Calculated properties

A Pd dopant on an Ag site (Pd_{Ag}) in Zr₃Ag (No. 223) (25% Pd doping) was studied in HSE12s, where its D(E) averaged from about 0.4 eV below to about 0.4 eV above E_F equals 0.904 states/eV per atom.
Within TASK, InB₃P₂As₂ (No. 38) (remark: doubtful: the average over energy may be far from the value at the Fermi level itself, and can even change the other way) is found to have a D(E) averaged from about 0.4 eV below to about 0.4 eV above E_F of 0.019 states/eV per atom.
Within r²SCAN, neutral interstitial Ca (Caᵢ) in Ca₂Pt₃InAl₄ (No. 115) (30 atoms per supercell) is found to have a D(E) averaged from about 0.4 eV below to about 0.4 eV above E_F of 0.429 states/eV per atom.
Within rMS-RPBEl, a neutral Se-site vacancy (V_{Se}) (site 5 of 5) in Hf₂Zr₂Se₅Te₃ (No. 156) (36 atoms per supercell) is found to have a D(E) averaged from about 0.4 eV below to about 0.4 eV above E_F of 0.339 states/eV per atom.
Within HISS, Bi substituting for Se (site 3 of 4) in NbSn4S6Se4 (P3m1) (1 in 12) (remark: doubtful: the cells may differ in a second way, such as a distortion that only some of them made, so their differences needn't come from the stated change) is found to have a D(E) averaged from about 0.4 eV below to about 0.4 eV above E_F of 0.097 states/eV per atom.
Within GFN1-xTB (tight binding), a neutral Si vacancy (site 6 of 6) in SnSi3C2Ge2 (P3m1) (48-atom cell) is found to have a D(E) averaged from about 0.4 eV below to about 0.4 eV above E_F of 0.124 states/eV per atom.
C substituting for N (site 2 of 2) in B5N4P (I-4m2) (12.5% C) was studied in GGA-PBEsol, where its D(E) averaged from about 0.4 eV below to about 0.4 eV above E_F equals 0.053 states/eV per atom.
Within r²SCAN+SOC, neutral interstitial Mo (Moᵢ) in MoReS₃Te (No. 6) (24 atoms per supercell) is found to have a D(E) averaged from about 0.4 eV below to about 0.4 eV above E_F of 0.472 states/eV per atom.
Ge substituting for In in Pd3Cu3In2 (Pmmm) (1 in 8) was studied in r²SCAN, where its D(E) averaged from about 0.4 eV below to about 0.4 eV above E_F equals 0.330 states/eV per atom.
A Nb dopant on a vanadium site (Nb_{V}) in VMo₃ (No. 225) (1-in-8 replacement) was studied in rev-vdW-DF2, where its D(E) averaged from about 0.4 eV below to about 0.4 eV above E_F equals 0.571 states/eV per atom.
Within rVV10, a neutral Te-site vacancy (V_{Te}) (site 1 of 3) in SbGaTe₃ (No. 2) (30 atoms per supercell) is found to have a D(E) averaged from about 0.4 eV below to about 0.4 eV above E_F of 0.199 states/eV per atom.
Zr₃NbAl₁₂ (No. 99) was studied in BEEF-vdW, where its D(E) averaged from about 0.4 eV below to about 0.4 eV above E_F equals 0.314 states/eV per atom.
Within r²SCAN-L, Zr₄GaN₂S (No. 187) is found to have a D(E) averaged from about 0.4 eV below to about 0.4 eV above E_F of 0.412 states/eV per atom.
A Zr dopant on a Nb site (Zr_{Nb}) in NbS (No. 164) (1-in-18 replacement) was studied in HSE, where its D(E) averaged from about 0.4 eV below to about 0.4 eV above E_F equals 0.485 states/eV per atom.
A neutral Nb-site vacancy (V_{Nb}) (4-fold site) in Nb₂W₂S₇Te (No. 1) (24 atoms per supercell) was studied in rVV10, where its D(E) averaged from about 0.4 eV below to about 0.4 eV above E_F equals 0.417 states/eV per atom.
Within HSE, a neutral Ta-on-Ti antisite in TiTaMo4 (Cmmm) (36-atom cell) is found to have a D(E) averaged from about 0.4 eV below to about 0.4 eV above E_F of 0.487 states/eV per atom.
Within OFR2, Pt5Se9Te (P3m1) is found to have a D(E) averaged from about 0.4 eV below to about 0.4 eV above E_F of 0.277 states/eV per atom.
Within DFT-LDA, Al substituting for Ga in Ti3Cu2Ga (P4/mmm) (1 in 4) is found to have a D(E) averaged from about 0.4 eV below to about 0.4 eV above E_F of 1.045 states/eV per atom.
Within r²SCAN, an In dopant on a Si site (In_{Si}) (next to 4 Mo, 1 Si and 4 Ti) in Ti₂Mo₃Si₄ (No. 14) (1-in-16 replacement) is found to have a D(E) averaged from about 0.4 eV below to about 0.4 eV above E_F of 0.654 states/eV per atom.
Within MGGAC, a neutral Ni-on-Mg antisite (Ni_{Mg}) in MgScNiCu (No. 216) (32 atoms per supercell) is found to have a D(E) averaged from about 0.4 eV below to about 0.4 eV above E_F of 0.647 states/eV per atom.
Heusler MnCo₂Si was studied in WC, where its D(E) averaged from about 0.4 eV below to about 0.4 eV above E_F equals 0.366 states/eV per atom and its maximum local spin moment equals 3.019 μB. Measurements on MnCo2Si (Fm-3m) find an ordered moment of 3.57 μB (Heusler, for Mn).
Within r²SCAN, a Ca dopant on a Mg site (Ca_{Mg}) in MgV₂O₄ (No. 141) (1-in-4 replacement) (remark: not the ground state) is found to have a D(E) averaged from about 0.4 eV below to about 0.4 eV above E_F of 0.401 states/eV per atom, a spin polarization P close to the Fermi level of 99.92 %, a total spin moment m_s of the cell of 16 μB and a maximum local spin moment of 1.672 μB.
Cu substituting for Nb in Nb2C (P-3m1) (1 in 18) was studied in r²SCAN, where its D(E) averaged from about 0.4 eV below to about 0.4 eV above E_F equals 0.404 states/eV per atom.
Within r²SCAN, Nb2MoCu (P4/mmm) is found to have a D(E) averaged from about 0.4 eV below to about 0.4 eV above E_F of 0.732 states/eV per atom.
Within GGA-PBEsol, a Na dopant on a Sn site (Na_{Sn}) in Cu₃Sn (No. 194) (1-in-6 replacement) is found to have a D(E) averaged from about 0.4 eV below to about 0.4 eV above E_F of 0.277 states/eV per atom.
Within r²SCAN+rVV10, Ir substituting for Co (11-fold site) in CaCo6As4 (P-6m2) (1 in 18) is found to have a D(E) averaged from about 0.4 eV below to about 0.4 eV above E_F of 0.647 states/eV per atom.
Nb₄Mo₃Rh (No. 47) was studied in mBEEF, where its D(E) averaged from about 0.4 eV below to about 0.4 eV above E_F equals 0.640 states/eV per atom.
W₂Ru₃Ir₃ (No. 187) was studied in AM05, where its D(E) averaged from about 0.4 eV below to about 0.4 eV above E_F equals 0.592 states/eV per atom.
ordered Ta₀.₇₅Nb₀.₂₅Co₃ (No. 229) was studied in MS1, where its D(E) averaged from about 0.4 eV below to about 0.4 eV above E_F equals 0.619 states/eV per atom.
A neutral Ga-on-Cu antisite (Ga_{Cu}) in Pt₂CuGa (No. 139) (32 atoms per supercell) was studied in r²SCAN, where its D(E) averaged from about 0.4 eV below to about 0.4 eV above E_F equals 0.234 states/eV per atom.
An Ag dopant on a Ni site (Ag_{Ni}) in Pd₄NiCuSn₂ (No. 47) (1-in-4 replacement) was studied in r²SCAN, where its D(E) averaged from about 0.4 eV below to about 0.4 eV above E_F equals 0.407 states/eV per atom.
A neutral Mo-site vacancy (v_{Mo}) (site 2 of 2) in Mo₂V₂S₇Se (No. 156) (36 atoms per supercell) was studied in r²SCAN+D3(BJ), where its D(E) averaged from about 0.4 eV below to about 0.4 eV above E_F equals 0.201 states/eV per atom, its spin polarization P close to the Fermi level equals -41.34 %, its total spin moment m_s of the cell equals 5.836 μB and its maximum local spin moment equals 0.963 μB.